DFT results

Compound & Space group & System & Functional & Remark & Result \\
\hline
wurtzite aluminum nitride & P6$_3$mc & Be$_\text{Al}$, charge 0, spin 1/2, about C3v symmetry, nucleus: N with 4 Al at 1.89 to 1.90 Å, 2.88 Å from the atom with the most spin, mean of 3 alike & r²SCAN on HSE06 geometries & in a test radical the isotropic part was over 25% off the all-electron value & isotropic ¹⁴N hfcc 4.44 MHz; dipolar hyperfine coupling T of ¹⁴N (A∥ = A$_{iso}$ + 2T) 2.73 MHz \\
h-boron nitride & P6$_3$/mmc & B$_\text{N}$–Si$_\text{B}$ pair, at the measured lattice, charge 0, spin 1/2, about Cs symmetry, nucleus: N with 3 B at 1.43 to 1.46 Å, 2.73 Å from the atom with the most spin, mean of 2 alike & hybrid DFT (HSE06) & - & isotropic ¹⁴N hfcc -0.06 MHz; dipolar hyperfine coupling T of ¹⁴N (A∥ = A$_{iso}$ + 2T) 0.82 MHz; ¹⁴N quadrupole coupling constant e²qQ/h 0.48 MHz; EFG asymmetry (V$_{xx}$ − V$_{yy}$)/V$_{zz}$ 0.57; spin density integrated over the atom's Voronoi cell 0.015 electrons; p-orbital spin population in the atom's PAW sphere 0.010 electrons \\
hexagonal gallium(III) nitride & - & Pt$_\text{Ga}$, charge +2, spin 1/2, about Cs symmetry, nucleus: N with 1 Pt at 1.96 Å and 3 Ga at 2.01 to 2.03 Å, 1.96 Å from the atom with the most spin & r²SCAN on HSE06 geometries & in a test radical the isotropic part was over 25% off the all-electron value & isotropic ¹⁴N hfcc 4.74 MHz; dipolar hyperfine coupling T of ¹⁴N (A∥ = A$_{iso}$ + 2T) 3.61 MHz \\